Simulation summary

[PBEsol on HSE06 geometries] carbon in Fd3̄m, (Al_C + V_C) complex, charge 0, spin 1/2, about Cs symmetry, nucleus: C with 4 C at 1.54 to 1.56 Å, 2.46 Å from the atom with the most spin: isotropic ¹³C hyperfine coupling constant = 10.0 MHz, axial component b of the carbon-13 hyperfine tensor (A∥ = a + 2b) = 2.47 MHz, spin density integrated over the atom's Voronoi cell = 0.018 electrons
[DD-PBE0 on HSE06 geometries] 3C-SiC in F-43m, B on C's site next to a vacancy of C, 3C polytype, charge 0, spin 1/2, about Cs symmetry, nucleus: C with 4 Si at 1.87 to 1.88 Å, 1.87 Å from the atom with the most spin, mean of 2 alike: isotropic ¹³C hyperfine coupling constant = 17.8 MHz, axial component b of the carbon-13 hyperfine tensor (A∥ = a + 2b) = 3.44 MHz, spin density integrated over the atom's Voronoi cell = 0.035 electrons